Computed values

Measurements on bulk SnO2 (P42/mnm) find a band gap of 3.5 eV (approximate).
Q: What does r²SCAN+D3(BJ) give for the (100) surface of rutile SnO2 (space group P42/mnm) (9.7 Å film)?
A: The calculated minimum direct energy gap is 2.288 eV.

Measurements on bulk HgS (P3121) find a band gap of 2.0 eV (red form).
Task: estimate the rSCAN result for the (11-20) facet of wurtzite mercury sulfide (space group P63mc) (8.3 Å thick film).
Answer: calculated minimum direct energy gap 1.227 eV

Task: estimate the LDA result for ordered In0.5Ga0.5Se0.5Te0.5 (space group R3m).
Answer: calculated minimum direct energy gap 0.304 eV

Q: What does PBE give for NbVO5 (space group Cm)?
A: The calculated minimum direct energy gap is 2.015 eV.

Experiment gives bulk InGaO3 (β-Ga2O3 type, C2/m) a band gap of 3.3 eV (approximate).
Q: What does r²SCAN give for the (100) facet of monoclinic InGaO3 (space group C2/m) (12.7 Å thick film)?
A: The calculated minimum direct energy gap is 2.522 eV.

Task: estimate the HSE06 result for GeBiInTe4 (space group R3m).
Answer: calculated minimum direct energy gap 1.069 eV

Q: What does PBE give for the (111) facet of Ba2Si (dibarium silicide) (space group Fm-3m) (9.3 Å thick film)?
A: The calculated minimum direct energy gap is 0.459 eV.

As measured, bulk PbSe (rocksalt, Fm-3m) has a smallest direct gap of 0.29 eV (300 K).
Task: estimate the HSEsol result for the (110) facet of rock-salt lead selenide (space group Fm-3m) (8.6 Å thick film).
Answer: calculated minimum direct energy gap 1.625 eV